Computed values

alpha-B in R-3m
functional: DFT (r2SCAN)
net magnetic moment: 0.00 μB/atom

cubic ErTmIr2 in Fm-3m
functional: DFT (r2SCAN)
remark: 4f moments left out; the magnetic order is undecided
net magnetic moment: 0.00 μB/atom

hexagonal NpNi5 in P6/mmm
functional: DFT (r2SCAN)
net magnetic moment: 0.30 μB/atom

hexagonal Mn2P
functional: DFT (r2SCAN)
net magnetic moment: 1.37 μB/atom

monoclinic CsPb4LaF12 in C2/m
functional: DFT (r2SCAN)
net magnetic moment: 0.00 μB/atom

BeMoO4 in I-4
functional: DFT (r2SCAN)
net magnetic moment: 0.00 μB/atom

orthorhombic CuZn2AlS4 in Pnma
functional: r2SCAN+rVV10
net magnetic moment: 0.00 μB/atom

monoclinic Pb2LaF7 in Cm
functional: DFT (r2SCAN)
net magnetic moment: 0.00 μB/atom

tetragonal Zr2CoAg2 in I4/mmm
functional: DFT (LDA)
remark: the magnetic order is undecided
net magnetic moment: 0.00 μB/atom

protoenstatite (MgSiO3)
functional: DFT (r2SCAN)
net magnetic moment: 0.00 μB/atom

Hg4SF6 in Fd-3m
functional: DFT (r2SCAN)
net magnetic moment: 0.00 μB/atom

tetragonal CsAlH4 in I4_1/amd
functional: DFT (r2SCAN)
net magnetic moment: 0.00 μB/atom

tetragonal Mg2Zr in I4/mmm
functional: DFT (r2SCAN)
remark: the magnetic order is undecided
net magnetic moment: 0.00 μB/atom

orthorhombic CsRbSc2O4 in Pmma
functional: r2SCAN+rVV10
net magnetic moment: 0.00 μB/atom

tetragonal ZnInIO6 in P4_2nm
functional: HSE06+D3
net magnetic moment: 0.00 μB/atom

orthorhombic CsCaZrF7 in Cmcm
functional: DFT (r2SCAN)
net magnetic moment: 0.00 μB/atom